Calculated properties

When InI (Cmcm) (uniaxial strain ∥ [010]: +1.6%, transverse dimensions constant) is calculated with r2SCAN meta-GGA, the hole mass (harmonic mean over directions) is 0.287 m_e, the energy relative to the unstrained cell is 0.706 meV/atom and the uniaxial stress, positive in tension is 0.392 GPa.
We ran DFT (PBE) on α-Si3N4 (P31c) (-1.5% biaxial strain in the (0001) plane) (remark: doubtful) and found that its hole mass (harmonic mean over directions) is 1.500 m_e and its energy relative to the unstrained cell is 7.304 meV/atom.
We ran r2SCAN meta-GGA on HgZnS2 (P6_3mc) (uniaxial strain ∥ [1-100]: +2.25%, transverse dimensions constant) and found that its hole mass (harmonic mean over directions) is 0.269 m_e, its energy relative to the unstrained cell is 3.076 meV/atom and its uniaxial stress, positive in tension is 1.975 GPa.
When Li2HOCl (Pnma) is calculated with DFT (PBEsol) (remark: doubtful), the hole mass (harmonic mean over directions) is 3.983 m_e.